First-principles data

HSE06-D3(BJ)//r2SCAN+rVV10 gives the reaction HfCp2Me2 → Hf(C5H5)2Me* + Me* (HfCp2Me2 = bis(cyclopentadienyl)dimethylhafnium) on hydroxylated m-ZrO2(-111) surface (4.5 bridging OH/nm²) (1.33 nm² cell) (remark: r2SCAN+rVV10 missed its lab check on barriers; a lower path may exist) an apparent barrier (transition state vs. separated reactants) of -0.80 eV.
hybrid DFT (HSE06) predicts that an N vacancy near the interface of Si3N4 on Si(111) (2.9 Å into the amorphous Si3N4 from interface 2, at a site bonded to 3 Si, Fermi level at the VBM of Si, against N2 molecules) (remark: one site in one model; includes a wider rearrangement of the stack; not checked against measurements) has a formation energy (q = -1) of 2.68 eV.